AuHfSi in Pnma, #62 | r2SCAN meta-GGA | 5d orbital population per Hf atom (occupied states): 3.3 | DOS-weighted average of E − E_F over occupied Hf 5d states: -2.83 eV | 5d orbital population per Au atom (occupied states): 9.5 | DOS-weighted average of E − E_F over occupied Au 5d states: -6.30 eV | 3p orbital population per Si atom (occupied states): 3.2 | DOS-weighted average of E − E_F over occupied Si 3p states: -4.30 eV
ZnK2Se2 in Ibam, #72 | r²SCAN+rVV10 | E_hull: 0.0 meV/atom | energy of cohesion: 3.01 eV atom⁻¹ | theoretical density: 3.49 g/cm^3
NbSe2I2 in C2/m, #12 | r²SCAN+rVV10 | m*_h,b: 1.4 m0 | hole effective mass m_h* at 6° to the [101] axis: 1.5 m0 | hole effective mass m_h* at 4° to the [10−1] axis: 6.8 m0
Pb2Cd3Se4O12I2 in P2/c, #13 | r2SCAN meta-GGA | slope of E_g versus pressure: -67.9 meV/GPa | computed band gap volume deformation potential: 1.80 eV | modulus of hydrostatic compression: 26.6 GPa
RhPd3Pt2 in P4/mmm | r2SCAN meta-GGA | formation energy per atom: 0.0 eV atom⁻¹
LaMgGeH in P4/nmm | r2SCAN meta-GGA | N_5d(E_F) of La in states/(eV·La atom): 0.041 | N_4f(E_F) of La in states/(eV·La atom): 0.011 | N_4s(E_F) of Ge in states/(eV·Ge atom): 0.001 | N_4p(E_F) of Ge in states/(eV·Ge atom): 0.036 | N_1s(E_F) of H in states/(eV·H atom): 0.008
Mn4Cu3S8 in Cm, #8 | HSE06 hybrid DFT | computed band gap in one spin channel: 2.21 eV
AgLi2AsO4 in I-42m, #121 | r2SCAN meta-GGA | magnitude of e²qQ/h at the O site: 7.39 MHz | highest nuclear quadrupole resonance frequency of oxygen: 2.21 MHz
Ga4CuPt3Ba2 in P-4m2, #115 | r2SCAN meta-GGA | reflectivity at 450 nm: 49 % | reflectivity at 550 nm: 62 % | reflectivity at 633 nm: 61 % | reflectivity at 650 nm: 62 %
Ga5Pd3Y2 in Cmc21, #36 | r2SCAN meta-GGA | NN Pd–Ga separation: 2.53 Å | NN Y–Pd separation: 2.86 Å | NN Y–Ga separation: 3.00 Å
Li2YbNb2O7 in Imm2 | r2SCAN meta-GGA | formation energy per atom: -2.9 eV atom⁻¹
In2Pt2Ce in P21/m, #11 | r2SCAN meta-GGA | average partial charge on cerium by Bader partitioning: 1.56 e | average partial charge on platinum by Bader partitioning: -1.22 e | average partial charge on indium by Bader partitioning: 0.44 e